| compound | system | method | remark | result |
|---|---|---|---|---|
| amorphous mixed oxide of indium, gallium and zinc in the atomic proportions 3:2:1 | In atom (bonded to 6 O at 2.07 to 2.62 Å), defect-free, quenched sample 3 | HSE06 on r²SCAN geometries | such values missed their lab check, which had only other elements; a learned potential made the glass | ¹¹⁵In NQCC (C_Q) 219 MHz |
| Si(GeH$_3$)$_3$-H + H$_2$O$_2$ + HF in water, oxidation at the Si-H bond (cluster model of SiGe) | 3 further explicit waters, etchant at 1 mol/L, its parts already together, one-step oxidation | PBE0-D3(BJ)/SMD//B3LYP-D4 | this method missed its lab check; the change with temperature is unreliable | common logarithm of the transition-state theory (TST) rate per bond per second with 1 molar pre-associated etchant at 80 °C -8.1 |
| gas-phase dissociation Si(OMe)3(dmp) → Si(OMe)2(dmp) + OCH3 | dmp: 3-dimethylaminopropyl | PBE0-D3(BJ)//ωB97X-D3(BJ) | not checked against measurements | bond strength (BDE, 0 K) 4.78 eV |
| a-InZnO (In:Zn = 1:2) | O atom (bonded to 1 In and 3 Zn; 4.00 Å from the defect) at an O vacancy holding one H (charge -1; as H on metal; the missing O was bonded to 2 In and 2 Zn; nearest metals Zn at 1.9 Å, In at 1.9 Å, Zn at 2.4 Å, In at 2.6 Å and Zn at 3.0 Å) | HSE06 on r²SCAN geometries | such values missed their lab check; a learned potential made the glass; it may ionize in a larger cell; metals trap two of the electrons, and in HSE06 such forms are almost never as stable as charge +1 | ¹⁷O C_Q -1.89 MHz |